First-principles data

With HSE06 on r2SCAN geometries, we obtain for a Zn atom (bonded to 3 O; to 4 O without the defect; 1.80 Å from the defect) at an O vacancy holding one H (charge -1; as H on metal; the missing O was bonded to 3 In and 1 Zn; nearest metals Zn at 1.8 Å, In at 1.9 Å, Zn at 2.0 Å, In at 2.8 Å and In at 3.7 Å) in a-InZnO (In:Zn = 1:3) (remark: such values missed their lab check; a learned potential made the glass; it may ionize in a larger cell; metals trap two of the electrons, and in HSE06 such forms are almost never as stable as charge +1; includes a lasting rearrangement of the glass) a ⁶⁷Zn NMR quadrupolar coupling parameter C_Q of 20.2 MHz.
Calculations on the reaction O-H* + MnCp2 → O-Mn(C5H5)* + CpH (first ligand exchange) on hydroxylated (101) surface of α-cristobalite SiO2, 4.9 OH nm⁻², all single silanols (1.63 nm² simulation cell) with r2SCAN+rVV10 yield a transition-state Bader charge of the reacting O atom of -1.51 e, a transition-state Bader charge of the reacting H atom of 0.45 e and a transition-state Bader charge of the reacting Mn atom of 1.35 e.
With HSE06 on r2SCAN geometries, we obtain for a Ga atom (bonded to 4 O; 3.59 Å from the defect) at an O vacancy (charge 0; the missing O was bonded to 2 In and 1 Ga; nearest metals In at 1.9 Å, In at 2.1 Å, Ga at 2.1 Å, In at 3.4 Å and In at 3.5 Å) in a-InGaO (In:Ga = 3:1) (remark: such values missed their lab check; a learned potential made the glass; it may ionize in a larger cell; the sign means little, as η is near 1) a ⁷¹Ga quadrupole coupling constant (C_Q) of 17.3 MHz.
With ωB97M-V/SMD//B3LYP-D4, we obtain for the aqueous-phase reaction of HF plus HCl with the low-k SiCOH model cluster Si(OSiH3)(CH3)2–OSiH3 that breaks the Si–O bond (3 extra waters included explicitly, relative to the preassociated etchant at 1 M, direct path without adduct, other than the lowest found) (remark: this method missed its lab check) an effective activation Gibbs energy at 25 °C (maximum rise above the lowest preceding minimum, reactants included) of 77.5 kJ mol⁻¹.
With PBEsol, we obtain for randomly distributed substitutional Ar on Mo sites in molybdenum [Im-3m] (defect-to-lattice-site ratio 6.0:100) a density of 9.96 g/cm^3 and a volume dilatation referred to a perfect lattice of as many sites (uncertain by no less than 0.5 percentage points) of 1.4 %.
With r2SCAN+rVV10, we obtain for the ligand transfer O* + MoF6 → O-MoF5* + F*, which hands F to a top Mg atom (originally bonded to 5 O) on bare MgO(100) surface (in-plane supercell area: 1.41 nm2) a r(F-Mg) at the TS, bond formed of 2.42 Å, a r(Mo-O) at the TS, bond formed of 1.81 Å, a Mo-F separation at the saddle point (bond broken in the reaction) of 3.14 Å and a lower bound for the TS imaginary mode (magnitude) of 142 cm^-1.
Calculations on SnO2 (P42/mnm) with a substitutional vanadium concentration of 1.1×10²¹ cm⁻³ (4.17% of the tin positions) (periodically doped with neutral impurities, r2SCAN cell parameters from before doping, excluding SOC) with LAK on r2SCAN geometries (remark: not checked against measurements) yield a doping-induced valence band edge shift (aligned at the host cores) of 0.046 eV, a valence-band-edge spectral weight after doping of 98 %, a V-projected weight of the valence-band edge of 0.0 %, a minority-spin VBM minus majority-spin VBM of -0.013 eV, a conduction-band shift ΔEc relative to the undoped crystal, aligned at the host cores of 0.118 eV and a spectral weight retained by the conduction band edge of 97 %.
With LDA, we obtain for polar orthorhombic (Pca21) Hf0.5Zr0.5O2 with Si on 3.12% of the cation sites and Ce on 3.12% of the cation sites (at zero stress, single quasirandom Hf15Zr15SiCeO64 supercell without domain walls, tensor axes: 1 long axis, 3 along P (P = 0 in fluorite)) (remark: not checked against measurements) a stiffness coefficient C11 of 401 GPa, a stiffness coefficient C22 of 389 GPa, a stiffness coefficient C33 of 367 GPa, a stiffness coefficient C23 of 136 GPa, a stiffness coefficient C13 of 130 GPa and a stiffness coefficient C12 of 165 GPa.
Calculations on the band of the antisymmetric Al-O stretch of O bonded to two Al and Hf (mixed with the skeletal bend at Al bonded to six O; antisymmetric Al-O stretch of OH bonded to two Al; one mode per cell) at the reacting site after the step O-H* + Hf(OMe)4 → O-Hf(OMe)3* + MeOH on hydroxylated α-Al2O3(0001) (15.3 bridging OH/nm²) (slab model with a cell area of 1.4 nm²) with rev-vdW-DF2 (remark: not checked against measurements; the product may have lower forms; less sure, as it couples to atoms that were held) yield an infrared intensity per cell for polarization perpendicular to the surface of 50 km/mol.
Calculations on cyclo[C(CH2O)CHCHCHCH]* → cyclo[C(CH2)CHCHCHCH]* + O* on Ir(100) with r2SCAN+rVV10//rev-vdW-DF2 (remark: not checked against measurements) yield a ΔE_rxn (species adsorbed separately) of -0.23 eV.
Calculations on the reaction of Hf(OH)F3 with H2O to form Hf(OH)2F2 and HF in the gas phase with collision-limit rate theory on r2SCAN-D4//ωB97X-D3(BJ) (remark: the same calculation in ωB97M-V missed its lab check on rates; no saddle was found, and the real rate may be far lower) yield a base-10 logarithm of an upper limit to the limiting high-pressure rate constant k∞ in cm³ molecule⁻¹ s⁻¹ at 100 °C of -16.1, a base-10 logarithm of an upper limit to the limiting high-pressure rate constant k∞ in cm³ molecule⁻¹ s⁻¹ at 200 °C of -14.5, a base-10 logarithm of an upper limit to the limiting high-pressure rate constant k∞ in cm³ molecule⁻¹ s⁻¹ at 300 °C of -13.5 and a base-10 logarithm of an upper limit to the limiting high-pressure rate constant k∞ in cm³ molecule⁻¹ s⁻¹ at 400 °C of -12.7.
Calculations on a titanium–lanthanum defect pair (Ti(Zr)–La(Zr)) in monoclinic zirconium(IV) oxide [P2_1/c] (charge 0, spin 1/2, about C1 symmetry, nucleus: O with 3 Zr at 2.05 to 2.18 Å, 2.71 Å from the atom with the most spin) with HSE06 (remark: a lower, rearranged state exists) yield an isotropic ¹⁷O hyperfine constant A_iso of -3.27 MHz, an anisotropic part b of the ¹⁷O hyperfine interaction (A∥ = a_iso + 2b) of -3.72 MHz, a ¹⁷O nuclear quadrupole coupling e²Qq/h of -0.62 MHz, an EFG asymmetry (Vxx − Vyy)/Vzz of 0.59, an integrated spin magnetization in the atom's Voronoi volume of 0.020 electrons and a s-orbital spin population in the atom's PAW sphere of 0.001 electrons.
Calculations on a Zn atom (bonded to 3 O; to 4 O without the defect; 3.86 Å from the defect) at an O vacancy holding one H (charge +1; as H on metal; the missing O was bonded to 1 Ga and 3 Zn; nearest metals Zn at 1.7 Å, Zn at 2.1 Å, Ga at 2.7 Å, Zn at 2.7 Å and Ga at 3.5 Å) in amorphous indium gallium zinc oxide with an atomic ratio of In:Ga:Zn = 1:3:6 with r2SCAN (remark: not checked against measurements; a learned potential made the glass; without the cell's charged background, about 0.2 eV higher per unit of positive charge; with the core hole its sign may differ) yield a Zn 1s binding energy shift in the initial-state approximation, relative to the Zn mean in the pristine film of 0.77 eV and a Zn 1s binding energy shift in the initial-state approximation, relative to the same atom without the defect of 0.39 eV.
With r2SCAN molecular dynamics, we obtain for the recoil ejection of CuH from the surface of (111)-oriented copper with 13.7 × 10¹⁴ hydrogen atoms/cm² added to its bare surface (whole-group outward normal kick of CuH (shared ligands counted), surface bonds 9 Cu-Cu + 2 Cu-H + 2 H-Cu, Cu depth 0.79 Å below the highest atom, 0.66 nm² cell at 0 K) (remark: not checked against measurements) an estimated asymptotic outward kinetic energy of Cu for an initial recoil energy of 5.716 eV of 0.22 eV and an estimated asymptotic outward kinetic energy of Cu for an initial recoil energy of 7.608 eV of 2.18 eV.
With rev-vdW-DF2//r2SCAN+rVV10, we obtain for the reaction O-H* + SiH3(NiPr2) → O-SiH3* + HNiPr2 (first ligand exchange) on hydroxylated rutile SnO2(110) with 4.7 terminal OH and 4.7 μ-OH per nm² (1.29 nm² simulation cell) (remark: r2SCAN+rVV10 missed its lab check on barriers; a higher saddle may lie on the way; a lower path may exist; other bonds change too; sensitive to the slab's thickness; the by-product is still bonded) a reverse activation energy from the adsorbed products of 0.11 eV.
With HISS, we obtain for O on N's site near the interface of Al2O3 on GaN(0001) (0.9 Å into the GaN from interface 1, the Ga face, (0001), of GaN against Al2O3) (remark: one site in one model; one charge is only metastable; the same calculation in HSE06 missed its lab check) a +1/0 trap level above the GaN valence band edge of 4.23 eV.